Calculated properties

At the RPBE//rev-vdW-DF2 level, the reaction CH4* → CH3* + H* on Si-terminated tetragonal MoSi2(112) precovered with 6.5 CH3 per nm² (1.24 nm² cell) (remark: the surface itself rearranges; the layer has a lower arrangement that the search missed; may include a further rebuilding of the surface; the reactant is unbound in this method, so this means little) shows a transition-state energy relative to the adsorbed reactant of 2.56 eV.
According to transition-state theory on RPBE//r²SCAN+rVV10, the etch step *RuCl2 + *Cl → RuCl3(g) (the Ru is an adatom, and takes Cl from the terrace) on RuAl(110) with 4.0 Cl per square nanometre adsorbed on its terrace (1.00 nm² cell) (remark: not checked against measurements; its electronic state is in doubt; r2SCAN+rVV10's magnetism here may be an artefact; the products lie above the transition state) has a log10[k(25 °C)/s⁻¹] for crossing the barrier of -1.4, a log10[k(250 °C)/s⁻¹] for crossing the barrier of 4.7 and a log10[k(600 °C)/s⁻¹] for crossing the barrier of 7.9.
At the harmonic transition-state theory on rev-vdW-DF2 level, the reaction NiCl2* → NiCl* + Cl* on Ni-terminated δ-Ni2Si(100) (axes b < a < c) precovered with 5.7 Cl per nm² (1.05 nm² cell) (remark: this method missed its lab check on clean surfaces' barriers; the saddle has no imaginary mode on a rigid slab) shows a log₁₀ of the reaction probability per gas-surface collision at 300 °C, without blocking by the layer of 0.0.
According to PBEsol ΔSCF on r²SCAN+rVV10 geometries, an O atom (bonded to 2 O) of intact adsorbed O3 on bare Si0.5Ge0.5(100), with buckled dimers (p(2×2)) (coverage 0.82 per nm²) (remark: not checked against measurements; one random arrangement of the alloy; at best metastable, as a reacted form is lower; less sure, as electrons probably drifted into a level that the hole pulls down) has a core-level O 1s binding-energy shift relative to O bonded to 2 O in gaseous O3 of -9.38 eV.
According to GGA-PBEsol, rutile-type TiO2 with 1 Y on the Ti sublattice and 1 Cl on the O sublattice per 16-formula-unit cell (lowest arrangement found, stress-free, space group Cm, the ideal rutile cell's axes a ≤ b) (remark: the same calculation in r2SCAN+rVV10 missed its lab check; the rutile cell can't hold a distortion that may lower it; the cell is polar, so this may be a frozen ferroelectric's response; undoped rutile TiO2 comes out much too soft) has a soft phonon frequency for polarization along a of 59 1/cm, a frequency of the soft mode polarized along b of 59 1/cm, a soft-mode frequency (E ∥ c) of 75 1/cm, an a-axis soft-mode contribution normalized to the a-axis ionic dielectric constant of 0.50, a relative contribution of the soft mode to the lattice dielectric constant along b of 0.50 and a soft-mode fraction of the ionic dielectric constant along c of 0.32.
According to PBEsol on r²SCAN+rVV10 geometries, a vacuum-separated Hf0.5Zr0.5O2 (111) slab containing 6 cation planes and constructed from the non-centrosymmetric orthorhombic structure (space group Pca2_1) (polar axis c, Hf and Zr in alternate planes, with 1 × (OH⁻ added on the positive face and H⁺ added on the negative face), doped with 2 N for O and 1 O vacancy per 45 Å² cell, dopants in the outermost cation layer at the polarization's positive face) (remark: not checked against measurements; includes a lasting rearrangement of the host) has an energy to dissolve nitrogen, consuming NH3 and producing H2O of 1.918 eV per N.
At the r²SCAN with half a core hole level, an O atom (of a hydroxyl; neighbours In at 2.13 Å (which has 6 O), In at 2.17 Å (6 O); H at 0.980 Å; 0.98 Å from the defect) at interstitial H (charge +1; as a hydroxyl; nearest metals Ga at 2.4 Å, In at 2.5 Å, Ga at 2.6 Å, In at 2.7 Å and Ga at 2.8 Å) in amorphous In-Ga oxide (In:Ga = 1:2) (1 eV broadening, energy scale calibrated to ZnO's measured peak) (remark: not checked against measurements; a learned potential made the glass) shows an absorption cross-section at the only O K-edge peak of 1.49 Mb.
At the r²SCAN+rVV10 level, a gain peak (mostly the antisymmetric deformation of CH3 bonded to Si) in the infrared difference spectrum (after less before, reacting groups only, field normal to the surface, 20 cm-1 line width) of the step O-H* + SiMe3(NMe2) → O-SiMe3* + HNMe2 on a-HfO2 with 6.7 surface OH sites per nm² (1.2 nm² cell) (remark: such values missed their lab check in r2SCAN+rVV10; one small patch, and a learned potential made the glass; the product may have lower forms) shows a harmonic wavenumber of 1460 1/cm.
According to transition-state theory on rev-vdW-DF2//r²SCAN+rVV10, the ligand transfer F* + SiCl3(CH3) → Cl* + SiFCl2(CH3), which hands Cl to a top Al atom (originally bonded to 4 F and 2 O) on amorphous AlOF (1.39 nm² cell) (remark: r2SCAN+rVV10 missed its lab check on barriers; one site of one small amorphous model; the barrier may be largely the molecule's release from another site; the starting site has a lower form) has a log10 of the pseudo-first-order rate constant in s⁻¹ per free site, from the gas at 1 Torr and 150 °C of -6.9, a log10 of the pseudo-first-order rate constant in s⁻¹ per free site, from the gas at 1 Torr and 250 °C of -5.5, a log10 of the pseudo-first-order rate constant in s⁻¹ per free site, from the gas at 1 Torr and 350 °C of -4.6, a lg(k/s⁻¹) at 150 °C, reactant already adsorbed of -0.8, a lg(k/s⁻¹) at 250 °C, reactant already adsorbed of 1.7 and a lg(k/s⁻¹) at 350 °C, reactant already adsorbed of 3.4.
At the r²SCAN level, Be on Ga's site next to Sn on Ga's site in β-Ga2O3 [C2/m] (charge 0, at a 4-fold site of Ga and a 6-fold site of Ga, Cs symmetry, atom: the defect's Be, with 4 O as neighbours) shows a largest eigenvalue of the on-site force-constant matrix (all other atoms held fixed) of 17.0 eV/Å², a second-largest eigenvalue of the single-atom Hessian (all other atoms frozen) of 13.3 eV/Å² and a minimum principal value of the onsite force-constant tensor Φii (all other atoms clamped) of 6.03 eV/Å².
According to r²SCAN on HSE06 geometries, Mn_La in hexagonal La2O3 (charge 0, spin 2, about C1 symmetry, nucleus: Mn with 4 O at 1.89 to 1.93 Å, part of the defect and with the most spin) (remark: not checked against measurements) has a CQ(⁵⁵Mn) of 77.0 MHz.
According to DD-PBE0 on HSE06 geometries, a nearest-neighbor Ti_Al–Be_Al pair in AlN (charge +1, spin 1/2, about Cs symmetry, nucleus: Al with 4 N at 1.89 to 1.90 Å, 2.84 Å from the atom with the most spin) (remark: the isotropic part lacks core polarization) has a ²⁷Al isotropic hyperfine coupling constant of 6.92 MHz and an axial part b of the aluminum-27 hyperfine interaction (A∥ = A_iso + 2b) of 0.41 MHz.
According to r²SCAN+rVV10, a surface Rh atom (bonded to 9 Rh, and to S of the adsorbate; 0.1 Å above the adsorbate-free surface's top heavy atom; one of 2 alike) beside reacted MeSH (split into CH3S (on Rh) and H (on Rh)) on bare Rh(111) (coverage 1.01 per nm²) (remark: other products may be lower) has a minimum Rh–Rh bond length of 2.62 Å, a longest Rh–Rh bond length of 2.82 Å and a bond length between surface Rh and adsorbate S of 2.22 Å.
According to r²SCAN, an excess fluorine atom in a-Ti42C17N41 (in one cell, at the most stable site, with nearby atoms Ti 1.96, Ti 2.03, N 2.52 Å away) (remark: a learned potential made the glass) has an AIM charge of F of -0.75 e, a rough estimate of the partial volume of fluorine of 1.3 Å³ and a maximum atomic displacement in the host (occurring for N) of 0.81 Å.
At the r²SCAN level, Cu_Si in O4SiZr [I41/amd] (remark: this charge state isn't settled) shows a Bader charge of the Cu atom in charge state +1 of 1.49 e.
According to RPBE ΔSCF on r²SCAN+rVV10 geometries, a C atom (bonded to 2 H and 2 C) of intact adsorbed Si(nPr)(OMe)3 on clean TiN(100) surface (coverage 0.56 per nm²) (remark: its lab check passed, but had no case like this; the hole is probably overscreened in this small cell) has a C 1s binding energy (referenced to the Fermi level, calibrated to one measured line) of 286.06 eV.
According to r²SCAN, Sb substituting for Si at the coincidence interface of Si-terminated CoSi2(111) with N-terminated wurtzite AlN(000-1) (one solute atom per 1.10 nm², matched at 9:13 surface cells, rotated by 13.9°, AlN strained by 0.7% and 0.7%) (remark: not checked against measurements; an idealized interface, with no sites tried inside the AlN; the conductor would break within itself first) has an E_seg,FS (substitutional site in bulk CoSi2, solute on the CoSi2 fracture surface, negative if favourable) of -2.45 eV.
According to HSE06-D3(BJ)//r²SCAN+rVV10, the etch step (*Ge)Ge(OH)3 + H2O(g) + NH3(g) → *GeH + Ge(OH)4(g) + NH3(g) (H2O breaking the last Ge-Ge back bond, with NH3 as the proton's relay; once the site has reacted with 2 H2O) on H-Ge(110) surface with each top Ge atom singly terminated (1.36 nm² cell) (remark: not checked against measurements) has a coadsorption energy E_coads of both reactant molecules (negative = bound) of -0.98 eV.
At the r²SCAN+rVV10 + transition-state theory with a kT/h prefactor level, Si dangling bond with mixed Ge/O/Si backbonding near the interface of a HfO2/SiO2 stack on Si0.75Ge0.25(001) pseudomorphic to Si (0.6 Å into the Si0.75Ge0.25 from interface 1, the upper (001) face of Si0.75Ge0.25 against SiO2, total charge 0, reaction: Si-H + H2S → Si-SH + H2) (remark: one path at one site in one model; an end point may not be fully relaxed; the reactants have a lower arrangement; not checked against measurements) shows a log10 of the ZPE-corrected forward rate constant in s⁻¹ at 125 °C of -30.2 and a log10 of the ZPE-corrected forward rate constant in s⁻¹ at 400 °C of -12.3.
According to ωB97M-V/SMD//B3LYP-D4 with no outer waters, the aqueous [Co(C3H4N2)2(OH)(H2O)2]⁺ ion (trigonal bipyramidal, quartet, ligand bound by 2 ring N, protonated at ring N ×2; ligand, in any protonation state: imidazole) has an ε_HOMO of -9.250 eV, an ε_LUMO (orbital may be diffuse) of 0.716 eV, a continuum-model energy of solvation of -291.0 kJ/mol and a dipole moment relative to the centre of mass of 8.26 D.
At the PBEsol ΔSCF on r²SCAN+rVV10 geometries level, a C atom (bonded to 2 C and N) of intact adsorbed aniline on clean (1-102) face of Al2O3 in the alpha phase (coverage 0.82 per nm²) (remark: not checked against measurements) shows a C 1s core-level shift relative to C bonded to N and 2 C in gas-phase aniline of 0.15 eV.
According to ωB97M-V/SMD//B3LYP-D4, the aqueous-phase F⁻ attack that cleaves the Si–N bond of the SiN_x model cluster SiF3-NHSiH3 (4 further explicit waters, etchant at 1 mol/L, associative path) (remark: this method missed its lab check) has a Gibbs free energy of the third intermediate (adduct) relative to the separated reactants at 25 °C of -57.9 kJ/mol, a G(TS4) − G(separated reactants) for Si-N cleavage at 25 °C of -37.1 kJ/mol and a product-complex free energy at 25 °C, referenced to the free reactants of -51.8 kJ/mol.
At the HSE06-D3(BJ)//r²SCAN+rVV10 level, the reaction O-H* + TiCp(NMe2)3 → O-Ti(NMe2)3* + CpH (first ligand exchange) on anatase TiO2(001) with a terminal hydroxyl coverage of 4.7 OH/nm² (1.28 nm² cell) (remark: not checked against measurements; charge probably enters the slab's conduction band, so it's sensitive to the k-mesh and method) shows a binding energy before reaction (negative if bound) of -0.84 eV.
At the rev-vdW-DF2 level, a bilayer of MoSiGeN4 (N-Ge-N-Mo-N-Si-N from the bottom) on MoSi2N4 in AbBcBbA BaAcAaB stacking (sites lettered from the bottom, anions in capitals, strained to a common lattice) (remark: not checked against measurements) shows a vacuum-aligned VBM (upper-side vacuum) of -4.853 eV and a conduction-band minimum (CBM) measured from the upper-surface vacuum level of -3.942 eV.
According to optB88-vdW//rev-vdW-DF2, the conversion of adsorbed CH3CH2I to adsorbed C2H5 plus adsorbed iodine on Ru(0001) covered beforehand by 1.3 DMBD per nm² (1.59 nm² cell, dmbd: 2,3-dimethylbutadiene) (remark: the same calculation in rev-vdW-DF2 missed its lab check on clean surfaces' barriers; any barrier to entering the layer is left out; further bonds break past the saddle) has an energy of the activated complex relative to the reactant in the gas phase of -1.13 eV.
According to r²SCAN, an O atom (bonded to 2 Ga and 1 Zn at 1.85 to 1.95 Å) in amorphous gallium-zinc oxide (5:1 Ga:Zn) (defect-free, quenched sample 6) (remark: such values missed their lab check; a learned potential made the glass) has a ¹⁷O quadrupolar coupling constant C_Q of 5.66 MHz and an asymmetry ηQ of the quadrupole coupling tensor of 0.69.
According to RPBE, a single titanium atom on the (111) face of gold (remark: the same calculation in r2SCAN+rVV10 missed its lab check on barriers; the adatom is metastable, as it's lower once it enters or rearranges the surface) has a hopping diffusion barrier E_hop along the lowest-barrier direction of 0.029 eV and an Ea for exchange with a surface atom of 0.118 eV.
At the r²SCAN+rVV10 level, Gd-doped m-Hf0.5Zr0.5O2 (P21/c), 6.25 cat% Gd, with 1.56% compensating O vacancies (clamped to the polar phase's (001) plane at +2% biaxial strain, in its own lowest orientation, one quasi-random Hf15Zr15Gd2O63 cell) shows a mean O charge state from Bader partitioning, positive for electron loss of -1.35 e.
At the LAK on r²SCAN geometries level, a Zn atom (bonded to 4 O; 3.75 Å from the defect) at an O vacancy holding two H (charge +2; as one H on metal and a hydroxyl; the missing O was bonded to 2 Ga and 1 Zn; nearest metals Ga at 1.7 Å, Zn at 2.0 Å, Ga at 2.9 Å, Zn at 3.0 Å and Ga at 3.3 Å) in amorphous gallium-zinc oxide (1:5 Ga:Zn) (remark: such values missed their lab check; a learned potential made the glass) shows a ⁶⁷Zn NMR quadrupolar coupling parameter C_Q of 29.3 MHz.
According to LAK on r²SCAN geometries, an O atom (neighbours Ga at 1.84 Å (which has 4 O), Zn at 1.92 Å (3 O), Zn at 1.93 Å (4 O); 2.74 Å from the defect) at an O vacancy with one H 2.1 Å away (charge 0; as H on metal; the missing O was bonded to 1 Ga and 3 Zn; the metals nearest to the vacant site are Ga at 1.7 Å, Zn at 2.1 Å, Zn at 2.4 Å, Zn at 2.4 Å and Zn at 3.3 Å) in amorphous gallium-zinc oxide (1:2 Ga:Zn) (remark: a learned potential made the glass; it may ionize in a larger cell; this form is never the stable one in HSE06) has a s-orbital spin population in the atom's PAW sphere of 0.012 electrons and an atomic p spin population (PAW sphere) of 0.047 electrons.
At the r²SCAN level, InAs (F-43m) with Al on 1.56% of the In sites (2.8×10²⁰ cm⁻³) (periodic array of neutral dopants, at the undoped r2SCAN+rVV10 lattice, no spin-orbit coupling) (remark: not checked against measurements) shows a number of mobile carriers per dopant in the bands of the host of 0.00.
At the level of a mean-field microkinetic model on rev-vdW-DF2 (worse than guessing on published processes), the Mo5Si3 film grown by thermal ALD from successive MoCl4, SiHCl3 and H2 exposures, in that order, on Si-terminated Mo5Si3(110) (doses: 10 Pa for 2 s then 100 Pa for 10 s then 100 Pa for 10 s, with 5 s purges) (remark: this model missed its lab check; some by-products' volatility is assumed; no growth of Mo5Si3; that may be false, as this functional puts deposition too far uphill) shows a net Mo GPC at 200 °C of 0.00 atoms/nm², a net Si GPC at 200 °C of -0.0054 atoms/nm², a net Mo GPC at 300 °C of 0.00 atoms/nm², a net Si GPC at 300 °C of 0.00 atoms/nm², a net Mo GPC at 400 °C of 0.00 atoms/nm² and a net Si GPC at 400 °C of 0.00 atoms/nm².